Compound & Space group & Case & Theory & Result \\
\hline
ordered Hf0.25Zr0.75O2 & P1, no. 1 & - & LDA & electron band mass 1.45 m0 \\
InAl2AsSb2 & P3m1 & - & r2SCAN & formation energy per atom -0.29 eV atom⁻¹ \\
ordered NbSi0.75Ge0.25S & I-42m, no. 121 & - & LDA & electronic DOS in a window of about ±0.4 eV centered on the Fermi energy 0.473 states/eV per atom \\
CdLa3O & Pm-3m, no. 221 & +2% uniaxial deformation along [110] & HSE12s & lowest Γ-point phonon frequency excluding acoustic modes (imaginary reported as negative) 73.31 1/cm \\